Compound  Space group  System  Theory  Remark  Result
trigonal MgZn2P2  No. 164  -  ensemble Monte Carlo (on r2SCAN's valleys corrected by HSE06)  with couplings borrowed from higher states  average electron transit velocity for the first 50 nm traveled in a 100 kV/cm field 1.42 10⁷ cm/s; drift velocity of electrons in an electric field of 100 kV/cm 1.33 10⁷ cm/s
LiBS2  I-42d  -  ensemble Monte Carlo (on r2SCAN's valleys corrected by HSE06)  -  average electron transit velocity for the first 50 nm traveled in a 100 kV/cm field 1.44 10⁷ cm/s; drift velocity of electrons in an electric field of 100 kV/cm 1.57 10⁷ cm/s
Ga8As7P  F-43m  -  ensemble Monte Carlo (on r2SCAN's valleys corrected by HSE06)  -  average electron transit velocity for the first 50 nm traveled in a 100 kV/cm field 4.65 10⁷ cm/s; drift velocity of electrons in an electric field of 100 kV/cm 0.77 10⁷ cm/s
tetragonal AgZn2AlSe4  No. 82  bands: hse06, direction: fastest, kelvin: 300, field: 100, length: 50  ensemble Monte Carlo (on r2SCAN's valleys corrected by HSE06)  -  average electron transit velocity for the first 50 nm traveled in a 100 kV/cm field 3.16 10⁷ cm/s; electron mobility parallel to the electric field (Monte Carlo) 750 cm² V⁻¹ s⁻¹
monoclinic Cu2SiSe3  No. 9  -  ensemble Monte Carlo (on r2SCAN's valleys corrected by HSE06)  -  average electron transit velocity for the first 50 nm traveled in a 100 kV/cm field 2.15 10⁷ cm/s; drift velocity of electrons in an electric field of 100 kV/cm 0.59 10⁷ cm/s
MgSnP2  I-42d  bands: hse06, direction: fastest, kelvin: 300, field: 100, length: 50, height: 0.55  ensemble Monte Carlo (on r2SCAN's valleys corrected by HSE06, with an input set by hand)  with an input chosen by hand  average electron transit velocity for the first 50 nm traveled in a 100 kV/cm field 2.85 10⁷ cm/s; electron mobility parallel to the electric field (Monte Carlo) 1400 cm² V⁻¹ s⁻¹
trigonal GaAlN2  No. 156  -  ensemble Monte Carlo (on r2SCAN's valleys corrected by HSE06)  -  average electron transit velocity for the first 50 nm traveled in a 100 kV/cm field 1.89 10⁷ cm/s; drift velocity of electrons in an electric field of 100 kV/cm 2.06 10⁷ cm/s
tetragonal MgCdTe2  No. 115  -  ensemble Monte Carlo (on r2SCAN's valleys corrected by HSE06)  -  average electron transit velocity for the first 50 nm traveled in a 100 kV/cm field 2.99 10⁷ cm/s; drift velocity of electrons in an electric field of 100 kV/cm 0.87 10⁷ cm/s
AgZn2InS4  I-42m  -  ensemble Monte Carlo (on r2SCAN's valleys corrected by HSE06)  -  average electron transit velocity for the first 50 nm traveled in a 100 kV/cm field 2.48 10⁷ cm/s; drift velocity of electrons in an electric field of 100 kV/cm 1.41 10⁷ cm/s
monoclinic Ag2MgGeS4  No. 7  bands: hse06, direction: fastest, kelvin: 300, field: 100, length: 50  ensemble Monte Carlo (on r2SCAN's valleys corrected by HSE06)  -  average electron transit velocity for the first 50 nm traveled in a 100 kV/cm field 1.86 10⁷ cm/s; electron mobility parallel to the electric field (Monte Carlo) 370 cm² V⁻¹ s⁻¹
tetragonal MgZnGe2As4  No. 82  bands: hse06, direction: fastest, kelvin: 300, field: 100, length: 50, height: 0.42  ensemble Monte Carlo (on r2SCAN's valleys corrected by HSE06, with an input set by hand)  with an input chosen by hand  average electron transit velocity for the first 50 nm traveled in a 100 kV/cm field 4.81 10⁷ cm/s; electron mobility parallel to the electric field (Monte Carlo) 6900 cm² V⁻¹ s⁻¹
kesterite Ag2ZnSiSe4  -  bands: hse06, direction: fastest, kelvin: 300, field: 100, length: 50, height: 0.65  ensemble Monte Carlo (on r2SCAN's valleys corrected by HSE06, with an input set by hand)  with an input chosen by hand  average electron transit velocity for the first 50 nm traveled in a 100 kV/cm field 3.22 10⁷ cm/s; electron mobility parallel to the electric field (Monte Carlo) 880 cm² V⁻¹ s⁻¹